Computed values

HfSbCl (space group P3m1), freestanding sheet, 3L / LDA / DOS within ~0.2 eV of EF 0.549 states/eV per atom
Ni2Cu5 (space group C2/m) / PBEsol / DOS within ~0.2 eV of EF 0.519 states/eV per atom
(100)-oriented CaNi2As2 surface (space group I4/mmm), slab thickness = 4.1 Å / PBE / DOS within ~0.2 eV of EF 0.554 states/eV per atom
TaPtAl2 (space group Pmc21), (010) surface, 5.7 Å film / PBEsol / DOS within ~0.2 eV of EF 1.087 states/eV per atom